Calculated properties

When the initial uptake of AlCl3 after the inhibitor aniline (100 Pa; a full layer wherever it stays) on clean ruthenium (0001) versus OH-terminated amorphous SiO₂ (4.1 OH/nm²) (at 10 Pa precursor) is calculated with transition-state theory on optB88-vdW//r2SCAN+rVV10 (no better than guessing on published processes) (remark: r2SCAN+rVV10 missed its lab check on sticking probabilities; first steps on ideal surfaces, not a film's selectivity; one patch of a glass that a learned potential made; the reference surface relaxed to a lower form; the slab has a lower form; this approach missed its lab check on selectivity; uptake on Ru(0001) may be too high; uptake on SiO2 may be too high), the log10 of the Ru(0001)/SiO₂ uptake rate ratio at 150 °C is 0.0, the log10 of the Ru(0001)/SiO₂ uptake rate ratio at 250 °C is 0.0 and the log10 of the Ru(0001)/SiO₂ uptake rate ratio at 350 °C is 0.0.